formula & space group & case & functional & result \\
\hline
ZrF2 & R3m & - & HSE06+D3 & maximum phonon frequency at Γ (simulation cell) 472.1 cm-1 \\
orthorhombic WV3C4 & Amm2, No. 38 & in the WSi3C4 lattice & PBEsol & electronic DOS in a window of about ±0.2 eV centered on the Fermi energy 0.706 states/eV per atom \\